bulk SiGe (F-43m) in which 3.12% of the germanium sites are occupied by vanadium (impurity density 7.3×10²⁰ cm⁻³) (neutral dopants arranged periodically in an ordered alloy, fixed undoped r2SCAN cell, without spin-orbit interaction) was studied in r2SCAN (remark: not checked against measurements), where its mean energy of the second-lowest minority-spin V d level in the conduction band (above the valence band edge) equals 3.10 eV, its bottom of the second-lowest minority-spin V d level in the conduction band (above the valence band edge) equals 2.98 eV, its top of the second-lowest minority-spin V d level in the conduction band (above the valence band edge) equals 3.24 eV, its filling of the second-lowest minority-spin V d level in the conduction band equals 0.0 % and its share on V of the second-lowest minority-spin V d level in the conduction band equals 36 %. HfS2 (P-3m1) with V on 4.17% of the Hf sites (6.2×10²⁰ cm⁻³) (bulk layered crystal, periodic array of neutral dopants, at the undoped r2SCAN+rVV10 lattice, no spin-orbit coupling) was studied in TASK on r2SCAN+rVV10 geometries (remark: not checked against measurements), where its mean energy of the second-lowest minority-spin V d level in the conduction band (above the valence band edge) equals 3.40 eV, its bottom of the second-lowest minority-spin V d level in the conduction band (above the valence band edge) equals 3.25 eV, its top of the second-lowest minority-spin V d level in the conduction band (above the valence band edge) equals 3.84 eV, its filling of the second-lowest minority-spin V d level in the conduction band equals 0.0 % and its share on V of the second-lowest minority-spin V d level in the conduction band equals 44 %.